First-principles data

Task: estimate the r2SCAN+rVV10 result for bare buckled-dimer Si(100), p(2×2) cell, following fluorine adsorption to 1.7 × 10¹⁴ cm⁻² (periodic surface cell, 1.18 nm² in area) (remark: this method missed its lab check on level shifts).
Answer: highest occupied level of the slab (relative to vacuum) -5.64 eV and lowest unoccupied level of the slab (relative to vacuum) -5.10 eV

Task: estimate the r2SCAN+rVV10 result for a full inhibitor layer of trimethoxy(phenyl)silane (bound by SiPh(OMe)3 + H* → SiC8H11O2* + CH4O) on methylated a-SiO2 (SiOCH model) with 2.8 Si-CH3 and 1.4 OH per nm² (0.7 molecules per nm² in a 1.45 nm² surface cell) (remark: another form might fill its gaps; one patch of a glass that a learned potential made; the slab may have a lower form; this layer may not form).
Answer: highest occupied level of the slab (relative to vacuum) -6.40 eV and lowest unoccupied level of the slab (relative to vacuum) -1.31 eV